Computed values

We ran DFT-r2SCAN on VMoB$_4$ in Immm and found that its mean net atomic charge of V from Bader analysis is 1.31 e, its mean net atomic charge of Mo from Bader analysis is 1.03 e and its mean net atomic charge of B from Bader analysis is -0.59 e.
We ran DFT-r2SCAN on Ca$_2$Mg$_3$Zn$_3$Ge$_3$ in P$\bar{6}$2m and found that its mean net atomic charge of Ca from Bader analysis is 1.40 e, its mean net atomic charge of Mg from Bader analysis is 1.53 e, its mean net atomic charge of Zn from Bader analysis is -0.57 e and its mean net atomic charge of Ge from Bader analysis is -1.89 e.
We ran DFT-r2SCAN on Ca2Rh3PdGe4 in P-4m2 and found that its mean net atomic charge of Ca from Bader analysis is 1.43 e, its mean net atomic charge of Rh from Bader analysis is -0.86 e, its mean net atomic charge of Pd from Bader analysis is -0.56 e and its mean net atomic charge of Ge from Bader analysis is 0.07 e.
When Ta2Ga3Al4 in C2/m is calculated with DFT-r2SCAN, the mean net atomic charge of Ta from Bader analysis is -0.15 e, the mean net atomic charge of Ga from Bader analysis is -0.60 e and the mean net atomic charge of Al from Bader analysis is 0.52 e.
When LiYbS2 in R-3m is calculated with DFT-r2SCAN, the mean net atomic charge of Li from Bader analysis is 0.91 e, the mean net atomic charge of Yb from Bader analysis is 1.85 e and the mean net atomic charge of S from Bader analysis is -1.38 e.
We ran r2SCAN+rVV10 on C$_5$H$_6$N$_2$S in C2/c and found that its mean net atomic charge of C from Bader analysis is 0.22 e, its mean net atomic charge of H from Bader analysis is 0.28 e, its mean net atomic charge of N from Bader analysis is -1.32 e and its mean net atomic charge of S from Bader analysis is -0.17 e.
When ScNi$_2$Al$_3$ in P6/mmm is calculated with DFT-r2SCAN, the mean net atomic charge of Sc from Bader analysis is 1.60 e, the mean net atomic charge of Ni from Bader analysis is -2.79 e and the mean net atomic charge of Al from Bader analysis is 1.33 e.
We ran r2SCAN+rVV10 on Be(NH$_3$)$_4$Cl$_2$ in Pna2$_1$ and found that its mean net atomic charge of Be from Bader analysis is 1.73 e, its mean net atomic charge of N from Bader analysis is -1.34 e, its mean net atomic charge of H from Bader analysis is 0.43 e and its mean net atomic charge of Cl from Bader analysis is -0.79 e.
When Rb3Mn2Cl7 in I4/mmm is calculated with r2SCAN+U+rVV10, the mean net atomic charge of Rb from Bader analysis is 0.88 e, the mean net atomic charge of Mn from Bader analysis is 1.46 e and the mean net atomic charge of Cl from Bader analysis is -0.79 e.
We ran r2SCAN+rVV10 on RbGeBr$_2$F in P2$_1$/m and found that its mean net atomic charge of Rb from Bader analysis is 0.87 e, its mean net atomic charge of Ge from Bader analysis is 1.16 e, its mean net atomic charge of Br from Bader analysis is -0.63 e and its mean net atomic charge of F from Bader analysis is -0.77 e.
When anti-K2NiF4-type Ca$_4$As$_2$O is calculated with DFT-r2SCAN, the mean net atomic charge of Ca from Bader analysis is 1.43 e, the mean net atomic charge of As from Bader analysis is -2.10 e and the mean net atomic charge of O from Bader analysis is -1.53 e.
We ran DFT-r2SCAN on Co$_3$Ni$_4$Ir in C2/m and found that its mean net atomic charge of Co from Bader analysis is 0.18 e, its mean net atomic charge of Ni from Bader analysis is -0.01 e and its mean net atomic charge of Ir from Bader analysis is -0.53 e.
When Nb$_4$Al$_2$CN in P$\bar{3}$m1 is calculated with DFT-r2SCAN, the mean net atomic charge of Nb from Bader analysis is 0.96 e, the mean net atomic charge of Al from Bader analysis is -0.18 e, the mean net atomic charge of C from Bader analysis is -1.80 e and the mean net atomic charge of N from Bader analysis is -1.70 e.
When GdMnTeO6 in C2/c is calculated with r2SCAN+U, the mean net atomic charge of Gd from Bader analysis is 2.30 e, the mean net atomic charge of Mn from Bader analysis is 1.85 e, the mean net atomic charge of Te from Bader analysis is 3.44 e and the mean net atomic charge of O from Bader analysis is -1.27 e.
We ran DFT-r2SCAN on NbAuZnAl in Pmmm and found that its mean net atomic charge of Nb from Bader analysis is 0.67 e, its mean net atomic charge of Au from Bader analysis is -1.55 e, its mean net atomic charge of Zn from Bader analysis is -0.04 e and its mean net atomic charge of Al from Bader analysis is 0.92 e.
We ran DFT-r2SCAN on SrIrIO$_6$ in P312 and found that its mean net atomic charge of Sr from Bader analysis is 1.72 e, its mean net atomic charge of Ir from Bader analysis is 1.63 e, its mean net atomic charge of I from Bader analysis is 3.25 e and its mean net atomic charge of O from Bader analysis is -1.10 e.